Computed values

DFT (PBEsol) run on La2BiAsO4Te2 [Amm2] finished: calculated band gap = 0.22 eV
DFT (PBEsol) run on RhC₆N₆H₃ [P3̄1m] finished: elastic Debye temperature = 480.9 K
HSE06 hybrid DFT run on SrPdAs₂O₆ [R3m] finished: calculated smallest direct gap = 2.166 eV
HSE06 hybrid DFT run on ordered In₀.₂₅Al₀.₇₅P₀.₂₅As₀.₇₅ [Pmm2], -2.4% uniaxial strain along [001] finished: volume = 23.3 Å³/atom